Computed values

Calculations on monoclinic Cd₅Zn₃La₂ (C2) with GGA-PBEsol yield an electronic density of states near the Fermi level (within about 0.2 eV) of 0.553 states/eV per atom. With LDA, we obtain for rhombohedral HgCd₄Se₂Te₃ (R3m) (external pressure of 4 GPa) a calculated band gap of 0.00 eV. With GGA-PBEsol, we obtain for orthorhombic Fe₆TaTi₅ (Immm) a density of 8.283 g/cc, an average nearest-neighbor distance of 2.522 angstrom, a lattice constant a of 4.146 angstrom, a cell parameter along the b axis of 5.867 angstrom, a lattice constant c of 12.45 angstrom and a mean bond length between the Ta site and its 8 nearest neighbours of 2.549 angstrom. Calculations on cubic Fe₂NbSi (Fm3̄m) with GGA-PBEsol yield a magnetic moment of 0.23 μB/atom. Calculations on monoclinic W₂Ta₅ (C2/m) with LDA yield a calculated band gap of 0.00 eV. Calculations on monoclinic Al₂SrCa₂As₄ (C2/m) (+2.25% [001]/[010] shear strain) with GGA-PBEsol yield a ΔE vs. the undeformed cell of 0.607 meV/atom, a shearing stress (τ) of 0.393 GPa and an electronic density of states near the Fermi level (within about 0.2 eV) of 0.027 states/eV per atom. With evGW0@r2SCAN, we obtain for tetragonal Bi₄Pt₄Ti₃ (I4̄2m) (under biaxial strain of +2% in the (100) plane, other dimensions fixed) a calculated band gap of 0.53 eV. Calculations on orthorhombic La₂S₂HF (Ama2) with AM05 (remark: doubtful: it includes the strain energy of another functional's geometry) yield an energy per atom referenced to the P6̄m2 atomic arrangement of 0.455 meV/atom. Calculations on V6CSe2 (C2/m) with PET-OMat-S (machine-learned potential) yield a bulk modulus B of 159 GPa. Calculations on monoclinic ZnAu₂SiS₃Se (Cm) with GW (G0W0 from HSE06) yield a photon energy at which the absorption coefficient reaches 10 μm⁻¹ of 3.129 eV, an optical reflectivity at a wavelength of 589 nm of 22.33 %, an index of refraction n for 589 nm light of 2.792, a k at 589 nm of 0.000, an index of refraction n for 193 nm light of 2.206 and a k at 193 nm of 1.723. Calculations on tetragonal CoZnSe₂ (P4̄m2) with vdW-DF2 yield a magnetic moment of 0.00 μB/atom. With HSE, we obtain for monoclinic Ti₂In₂O₇ (C2/m) a lattice constant a of 6.471 angstrom, a cell parameter along the b axis of 9.079 angstrom, a lattice constant c of 5.204 angstrom, a density of 4.835 g/cc, an average nearest-neighbor distance of 1.877 angstrom and a β (conventional cell) of 100.7 degrees.